DFT results

## Cu₂HfS₃ (010) (space group No. 11), 7.3 Å film
r²SCAN results
theoretical bandgap: 1.45 eV

## Ti₅Co₄Cu (110) (space group No. 123), 8.3 Å film
r²SCAN results
remark: doubtful
net magnetic moment μ: 0.07 μ_B/atom

## Mg₃ZnO₄ (space group No. 12), neutral vacancy on the magnesium sublattice (VMg) (site 3 of 3), 32-atom cell, from the pure elements
r²SCAN results
energy of formation: 8.61 eV

## Li₂NbO₃ (space group No. 12)
GGA-PBEsol results
hole effective mass mh* harmonically averaged over directions: 1.686 m_0
Hill-averaged shear modulus GH: 68.89 GPa
polycrystalline Young's modulus (Hill): 171.7 GPa
polycrystalline Poisson's ratio ν (Hill average): 0.246
speed of sound (longitudinal, polycrystalline): 6.719 km/s